r2SCAN predicts that Au2CoSc3 in P4/mmm has an a-axis lattice constant of 3.276 Å and a lattice constant c of 10.14 Å. r2SCAN predicts that RuTi3 in P4/mmm has an a-axis lattice constant of 3.061 Å and a lattice constant c of 6.732 Å. r²SCAN+D3(BJ) gives tetradymite (Bi2STe2) an a-axis lattice constant of 4.255 Å and a lattice constant c of 30.44 Å. Experiment gives it a = 4.238, c = 29.589 Å (tetradymite). r²SCAN+D3(BJ) gives InTeH in P1 an a-axis lattice constant of 4.329 Å, a unit cell dimension b of 4.331 Å and a lattice constant c of 11.02 Å.